Computed values

CaYPuO6 (space group No. 163) by r2SCAN meta-GGA => shortest Pu–O bond length 2.00 Å, shortest Y–O bond length 2.26 Å, shortest Ca–O bond length 2.42 Å
Cs2AgRuCl6 (space group Fm-3m) by r2SCAN+rVV10 => hull distance 3 meV atom⁻¹, E_coh per atom 3.40 eV per atom, crystal density 4.38 g cm⁻³
Na4Se3S (space group P3m1) by r2SCAN with spin–orbit coupling => magnitude of the valence-band spin splitting 0.00 meV, CB spin splitting 0.00 meV, spin-splitting parameter α of the conduction band 0.09 eV Å
CoFeF4 (space group No. 14) by r2SCAN+U => hull distance 1 meV atom⁻¹, crystal density 4.42 g cm⁻³
Mg2MnNi3 (space group No. 194) by r2SCAN meta-GGA => Bader partial charge averaged over Mg sites 1.57 e, Bader partial charge averaged over Mn sites 0.03 e, Bader partial charge averaged over Ni sites -1.06 e
Sr18Co12O35 (space group No. 1) by r2SCAN+U => hull distance 18 meV atom⁻¹, crystal density 5.23 g cm⁻³
Co3AuSb12 (space group No. 148) by r2SCAN+rVV10 => formation energy -0.08 eV per atom
NbCrCo (space group Imma) by r2SCAN meta-GGA => optical dielectric constant (real part, 633 nm) 3.3, ε_2 at 633 nm 36
HfZrRu2 (space group No. 225) by r2SCAN meta-GGA => formation energy -0.79 eV per atom
Co2NiGa2 (space group No. 63) by r2SCAN meta-GGA => Ni-site V_zz 2.04 ×10²¹ V/m², (V_xx − V_yy)/V_zz at the Ni site 0.48, magnitude of C_Q(Ni) 7.97 MHz, frequency of the uppermost Ni NQR line 4.14 MHz
SrLa2YS4 (space group No. 10) by r2SCAN meta-GGA => formation energy -2.35 eV per atom
CaY2Cu2 (space group No. 127) by r2SCAN meta-GGA => imaginary dielectric function ε_2 (interband only) at 3 eV 5.3, imaginary dielectric function ε_2 (interband only) at 5 eV 5.6
LaYCu10 (space group No. 47) by r2SCAN meta-GGA => hyperbolic spectral bandwidth Δ(ħω) 0.00 eV, avg. Im ε_inter for λ from 800 to 2500 nm 40
YbPd5Al2 (space group No. 139) by r2SCAN meta-GGA => formation energy -0.90 eV per atom
Sc3Co2Ge7 (space group Cmmm) by r2SCAN meta-GGA => plasma energy ħω_p 3.70 eV, square root of the mean-square Fermi velocity 4.22 ×10⁵ m/s, bulk resistivity × electron mean free path 16.3 ×10⁻¹⁶ Ω m², smallest intraband plasma frequency 2.18 eV, largest principal value of ω_p 4.36 eV, ρλ product along the best axis 12.3 ×10⁻¹⁶ Ω m²
NiAlCrO4 (space group No. 76) by HSE06 hybrid DFT => calculated band-gap energy 3.92 eV